compound  system  method  result
α-quartz silica  Al_Si–Zr_Si center, charge state 0, C1 symmetry  RPBE at r2SCAN's lattice  mean separation of the defect's aluminum atom from 3 neighbouring oxygen atoms 1.739 Å
hafnon (hafnium silicate)  Al_Si–F_O center, charge state 0, Cs symmetry  PBEsol at r2SCAN's lattice  mean separation of the defect's aluminum atom from 3 neighbouring oxygen atoms 1.705 Å; F–Al bond length at the defect 1.769 Å
hexagonal lanthana  Al_La–V_O center, Q = -1, O site with 4 nearest neighbours, C1 (near-Cs) symmetry  HSE06 at r2SCAN's lattice  mean separation of the defect's aluminum atom from 3 neighbouring oxygen atoms 1.849 Å